[PBEsol on HSE06 geometries] c-In2O3, Ga–F complex (Ga_In–F_i), charge 0, spin 1/2, on the In site with 6 O at a mean 2.18 Å, about C1 symmetry, nucleus: In with 1 F at 2.14 Å and 6 O at 2.15 to 2.27 Å, 2.24 Å from the atom with the most spin: ¹¹⁵In nuclear quadrupole coupling constant = -96.5 MHz, Voronoi spin population of the atom = -0.003 electrons